{"formula": "Li4Sr3SnSiN6", "sg": "Cm", "xc": "DD-r2SCANH", "theoretical E_gap [eV]": 3.73}
{"formula": "CsNa2SbSeS3", "sg": "Cm", "xc": "PBEsol", "theoretical E_gap [eV]": 2.02}
{"formula": "CsScS2O8", "sg": "P-3m1", "xc": "PBE0-1/3+SOC", "theoretical E_gap [eV]": 7.94}
{"formula": "HfPt2Au intermetallic", "sg": "I4/mmm", "case": "+1% biaxial strain parallel to (001)", "xc": "LDA", "theoretical E_gap [eV]": 0.00}
{"formula": "Ca2LaBiO6 (calcium lanthanum bismuth oxide)", "sg": "C2/m", "case": "keeping the Ca2LaNbO6 lattice", "xc": "HISS", "theoretical E_gap [eV]": 4.11}
{"formula": "IrNi intermetallic", "sg": "Pm-3m", "case": "keeping the IrAl lattice", "xc": "HSE06", "theoretical E_gap [eV]": 0.00}
{"formula": "W2N (tungsten nitride)", "sg": "R-3m", "case": "8 GPa", "xc": "HSE06", "theoretical E_gap [eV]": 0.00}
{"formula": "Na3Ba3AsSb2", "sg": "P-62m", "xc": "HSE06", "theoretical E_gap [eV]": 1.24}
{"formula": "YMg5 intermetallic", "sg": "P6/mmm", "xc": "r2SCAN", "theoretical E_gap [eV]": 0.00}
{"formula": "Mg2HgSSe2", "sg": "P3m1", "xc": "HSE06", "theoretical E_gap [eV]": 1.57}
{"formula": "SnPtS2Se2", "sg": "P-3m1", "case": "+2% biaxial strain in the (0001) plane", "xc": "HISS", "theoretical E_gap [eV]": 0.76}
{"formula": "ScCuSe2 (scandium copper selenide)", "sg": "Pnma", "xc": "HSE06", "theoretical E_gap [eV]": 1.79}